According to MACE-MPA-0 (machine-learned potential), YAl3O6 (C2/m) (+1.5% biaxial strain in the (001) plane) has a V/N of 12 Å³/atom. At the rev-vdW-DF2 level, NbFeSe₄ (P2/m) (external pressure of 3 GPa) shows an a of 5.659 Å, a unit-cell parameter b of 3.403 Å, a c-axis lattice parameter of 5.932 Å, a ρ of 6.755 g/cm^3, an average nearest-neighbor distance ⟨dNN⟩ of 2.445 Å and a d_min(Fe–first shell) of 2.409 Å.